| formula | space group | functional | DD-r²SCANH direct–fundamental gap difference E_g,dir − E_g [eV] |
|---|---|---|---|
| Tl2Hf(BO3)2 | R-3m | DD-r2SCANH with spin-orbit coupling | 0.08 |
| trigonal HgSb2O6 | P-31m | DD-r2SCANH with spin-orbit coupling | 0.80 |
| orthorhombic Cu3PSeS3 | Pmn21 | DD-r2SCANH with spin-orbit coupling | 0.00 |
| monoclinic Li2C2O4 | C2/m | DD-r2SCANH | 0.39 |
| cubic CoSbS | P213 | DD-r2SCANH with spin-orbit coupling | 0.23 |
| monoclinic CsCu3Se2 | C2/m | DD-r2SCANH with spin-orbit coupling | 0.00 |
| monoclinic Na2ZnTiO4 | P2/c | DD-r2SCANH with spin-orbit coupling | 0.04 |
| trigonal LiSrScF6 | P312 | DD-r2SCANH with spin-orbit coupling | 0.05 |
| tetragonal MgZnTiO4 | P4322 | DD-r2SCANH with spin-orbit coupling | 0.00 |
| tetragonal AgPbSF | P4bm | DD-r2SCANH with spin-orbit coupling | 0.08 |
| Ba2PdH6 | Cmce | DD-r2SCANH with spin-orbit coupling | 0.05 |
| orthorhombic Sr2CaBr6 | Pbcn | DD-r2SCANH with spin-orbit coupling | 0.00 |
| tetragonal Sr4Hf3O10 | I4/mmm | DD-r2SCANH with spin-orbit coupling | 0.16 |
| AgTiO2F | I4/mcm | DD-r2SCANH with spin-orbit coupling | 0.00 |
| tetragonal MgCd3Se4 | I-42m | DD-r2SCANH with spin-orbit coupling | 0.00 |
| NaWF7 | R3 | DD-r2SCANH with spin-orbit coupling | 0.05 |
| Ca3MgSi2O8 | P21/c | DD-r2SCANH | 0.06 |
| orthorhombic Na2Be2Si3O9 | Pnma | DD-r2SCANH | 0.00 |
| monoclinic BaMg2Si2O7 | C2/c | DD-r2SCANH with spin-orbit coupling | 0.14 |
| orthorhombic Na4LiAu3O4 | Pmn21 | DD-r2SCANH with spin-orbit coupling | 0.43 |
| rhombohedral Cs4RbBr5 | R-3m | DD-r2SCANH with spin-orbit coupling | 0.00 |
| tetragonal AgAlCl4 | I-4 | DD-r2SCANH with spin-orbit coupling | 0.15 |
| tetragonal BaP2N4 | I-4m2 | DD-r2SCANH with spin-orbit coupling | 0.00 |
| tetragonal CuAu2TaSe4 | P-42m | DD-r2SCANH with spin-orbit coupling | 0.42 |
| BeSO4 | Cc | DD-r2SCANH | 0.03 |
| Hf(TeO3)F2 | P-1 | DD-r2SCANH with spin-orbit coupling | 0.04 |
| SrCa2(O2)3 | P63/mmc | DD-r2SCANH with spin-orbit coupling | 0.05 |
| orthorhombic SrCaRhH5 | Imm2 | DD-r2SCANH with spin-orbit coupling | 0.04 |
| orthorhombic Si2O3(OH)2 | Ccc2 | DD-r2SCANH | 0.23 |
| tetragonal K2Na3Cd5O5F5 | P4mm | DD-r2SCANH with spin-orbit coupling | 1.23 |
| rhombohedral CaBe2TeO6 | R-3 | DD-r2SCANH with spin-orbit coupling | 0.10 |
| orthorhombic ZnBe2O3 | Cmc21 | DD-r2SCANH with spin-orbit coupling | 0.02 |